DFT results

Calculations on anion dissociation (IrOCl$_2$⁻ → IrOCl + Cl⁻, gas phase) with ωB97M-V//ωB97X-D3(BJ) (remark: not checked against measurements) yield a dissociation energy at 0 K of 2.28 eV.

Calculations on the gas-phase dissociation Mo(iPr)F5⁻ → Mo(iPr)F4 + F⁻ with ωB97M-V//ωB97X-D3(BJ) (remark: not checked against measurements) yield a dissociation energy at 0 K of 3.41 eV.

Calculations on the gas-phase dissociation SF5Cl⁻ → SF4Cl⁻ + F with ωB97M-V//ωB97X-D3(BJ) (remark: not checked against measurements) yield a dissociation energy at 0 K of 2.20 eV.

Calculations on loss of H⁺ from gas-phase GeH$_2$(C$_2$H$_4$)⁺ leaving neutral GeH(C$_2$H$_4$) with ωB97M-V//ωB97X-D3(BJ) (remark: not checked against measurements) yield a dissociation energy at 0 K of 8.48 eV.

Calculations on the gas-phase dissociation SiMe3Et⁺ → SiMe3 + C2H5⁺ with ωB97M-V//ωB97X-D3(BJ) (remark: not checked against measurements) yield a dissociation energy at 0 K of 3.03 eV.

Calculations on the gas-phase dissociation SnMe2(OH)⁻ → SnMe(OH) + CH3⁻ with ωB97M-V//ωB97X-D3(BJ) (remark: not checked against measurements) yield a dissociation energy at 0 K of 3.08 eV.

Calculations on the gas-phase dissociation InF3(PMe3)⁻ → InF2(PMe3)⁻ + F with ωB97M-V//ωB97X-D3(BJ) (remark: not checked against measurements) yield a dissociation energy at 0 K of 3.52 eV.

With ωB97M-V//ωB97X-D3(BJ), we obtain for the gas-phase dissociation Hacac⁻ → acac⁻ + H (parent molecule: acetylacetone (enol), acac: the neutral radical of the acetylacetonato ligand) (remark: not checked against measurements; more diffuse functions might bind the anion more; the ion is at best metastable; a dipole-bound anion wouldn't show in this basis) a dissociation energy at 0 K of 1.14 eV.

With ωB97M-V//ωB97X-D3(BJ), we obtain for Br⁺ loss from the rearranged gas-phase MnBr$_3$⁺ ion to give MnBr$_2$ (remark: not checked against measurements) a dissociation energy at 0 K of 3.33 eV.

With ωB97M-V//ωB97X-D3(BJ), we obtain for the gas-phase dissociation InEt2Cl⁺ → InEt2⁺ + Cl (remark: not checked against measurements) a dissociation energy at 0 K of 1.74 eV.

Calculations on the gas-phase dissociation WF4(NH2)⁺ → WF3(NH2)⁺ + F with ωB97M-V//ωB97X-D3(BJ) (remark: not checked against measurements) yield a dissociation energy at 0 K of 4.48 eV.

With ωB97M-V//ωB97X-D3(BJ), we obtain for the gas-phase dissociation HfF⁻ → Hf + F⁻ (remark: not checked against measurements; an atom's spin-orbit lowering may be too small; more diffuse functions might bind the anion more; the ion is at best metastable) a dissociation energy at 0 K of 3.52 eV.

With ωB97M-V//ωB97X-D3(BJ), we obtain for the gas-phase dissociation AsH(tBu)⁺ (rearranged) → AsH⁺ + tBu (remark: not checked against measurements) a dissociation energy at 0 K of 4.01 eV.

Calculations on the gas-phase dissociation ZnEt(OH)⁻ → ZnEt + OH⁻ with ωB97M-V//ωB97X-D3(BJ) (remark: not checked against measurements; the ion is at best metastable) yield a dissociation energy at 0 K of 2.38 eV.

With ωB97M-V//ωB97X-D3(BJ), we obtain for the gas-phase dissociation SnMeCl⁺ → SnCl + CH3⁺ (remark: not checked against measurements) a dissociation energy at 0 K of 3.56 eV.

Calculations on loss of Cl⁺ from gas-phase SiClBr$_3$⁺ leaving neutral SiBr$_3$ with ωB97M-V//ωB97X-D3(BJ) (remark: not checked against measurements) yield a dissociation energy at 0 K of 7.17 eV.

With ωB97M-V//ωB97X-D3(BJ), we obtain for the gas-phase dissociation ZnEtF⁺ → ZnEt⁺ + F (remark: not checked against measurements) a dissociation energy at 0 K of 2.66 eV.

Calculations on the gas-phase dissociation Mo(CO)5(CNMe)⁺ → Mo(CO)5⁺ + CNMe (CNMe: methyl isocyanide) with ωB97M-V//ωB97X-D3(BJ) (remark: not checked against measurements; far from the other functionals) yield a dissociation energy at 0 K of 2.46 eV.

Calculations on the gas-phase dissociation MoO2(OiPr)⁺ → MoO(OiPr) + O⁺ with ωB97M-V//ωB97X-D3(BJ) (remark: not checked against measurements) yield a dissociation energy at 0 K of 11.49 eV.

Calculations on the dissociation of Ta(SH)$_4$⁺ into Ta(SH)$_3$⁺ and SH in the gas phase with ωB97M-V//ωB97X-D3(BJ) (remark: not checked against measurements) yield a dissociation energy at 0 K of 3.86 eV.

Calculations on the gas-phase dissociation AlCpH⁻ (rearranged) → AlCp + H⁻ with ωB97M-V//ωB97X-D3(BJ) (remark: not checked against measurements) yield a dissociation energy at 0 K of 1.48 eV.

Calculations on formation of separated Ru(CO)$_3$⁻ and H$_2$O from the weakly bound fragment complex Ru(CO)$_3$(OH$_2$)⁻ in the gas phase with ωB97M-V//ωB97X-D3(BJ) (remark: not checked against measurements) yield a dissociation energy at 0 K of 0.38 eV.

With ωB97M-V//ωB97X-D3(BJ), we obtain for the gas-phase dissociation PCl2(NEt2)⁺ → PCl2⁺ + NEt2 (remark: not checked against measurements; the ion is at best metastable) a dissociation energy at 0 K of 3.18 eV.

With ωB97M-V//ωB97X-D3(BJ), we obtain for the gas-phase dissociation RhCp(NH3)⁺ → Rh(NH3)⁺ + Cp (remark: not checked against measurements) a dissociation energy at 0 K of 3.55 eV.